Si (space group I4/mcm) was studied in DFT-r2SCAN, where its magnetic moment equals 0.00 Bohr magnetons per atom.